Computed values

r²SCAN run on Hf-site In near the a-HfO2/a-In3GaZn2O8 interface, layer: amorphous HfO2, distance from interface 2: 0.7 Å, bonded atoms: 8 O (remark: one site in one model; a metastable level in HSE06; the glass itself may hold the carrier; includes a wider rearrangement of the stack; involves a charge at which the stack's own anions bond to each other; the same calculation in HSE06 missed its lab check) finished: +1/0 CTL referenced to the VBM of amorphous In3GaZn2O8 = 0.02 eV
HSE run on O vacancy next to 2 substitutional N on 2 neighboring O sites, near the interface of amorphous Al2O3 on amorphous In3GaZn2O8, 0.4 angstroms inside the In3GaZn2O8 (amorphous) from interface 1 (remark: one site in one model; a metastable level; the glass itself may hold the carrier; involves a charge at which two N have bonded as N2 or its anion; includes a wider rearrangement of the stack; a broken-symmetry spin state; this method missed its lab check) finished: +3/+2 CTL referenced to the VBM of amorphous In3GaZn2O8 = 1.82 eV